Calculated properties

According to DFT (r2SCAN), Sn2CGe (space group P-4m2) (remark: without LO-TO splitting) has a highest zone-center phonon frequency of 479 cm⁻¹.

At the RPBE level, NiAl2 (space group Immm) (-1.6% biaxial strain in the (001) plane) shows a volume of 13.6 Å³ per atom.

At the DFT (PBE) level, Mn3Ni6InGa2 (space group P-3m1) (+2.4% biaxial strain in the (0001) plane, other dimensions held) shows a mean distance to the nearest neighbour of 2.498 Å, a shortest distance from Mn to its first shell of neighbours of 2.474 Å and a longest distance from Mn to its first shell of neighbours of 3.021 Å.

At the PET-OMAD-S (machine-learned potential) level, Au3Cl2Br (space group I4/mmm) shows a volume of 21.0 Å³ per atom.

At the DFT (PBE) level, SrScCu10 (space group P6/mmm) shows a density of states within about 0.4 eV of the Fermi level of 0.507 states/eV per atom.

At the PET-OMat-S (machine-learned potential) level, HfWO5 (space group Pmn2_1) (-2% biaxial strain in the (010) plane) shows an energy relative to the unstrained cell of 14.70 meV/atom and a mean in-plane stress, positive in tension of -8.296 GPa.

At the DFT (PBEsol) level, rock-salt GaN (space group Fm-3m) shows a bulk modulus of 232 GPa. Experiment gives GaN (Fm-3m) a bulk modulus of 208 GPa (NaCl type, high-pressure phase, equation-of-state fit, high-pressure X-ray diffraction).

According to BKS (force field), α-cristobalite SiO2 (space group P41212) (-1.2% uniaxial strain along [100]) has an energy relative to the unstrained cell of 0.400 meV/atom and a uniaxial stress, positive in tension of -0.865 GPa.